Simulation summary

tetragonal WSrO₄, +1.5% [110] uniaxial strain
functional: DFT (PBEsol)
static dielectric constant: 9.6
lab value: unstrained WSrO4 (I41/a): static permittivity = 7.9 (ceramic, microwave frequency)

Ca₄N₂HI (R3̄m, #166)
functional: r2SCAN meta-GGA
static dielectric constant: 15.1

K₂SCl₆ (C2/m, #12)
functional: DFT (PBEsol)
static dielectric constant: 10.3

CaKI₂Br (P1, #1), +1% biaxial strain parallel to (001)
functional: r2SCAN meta-GGA
static dielectric constant: 5.9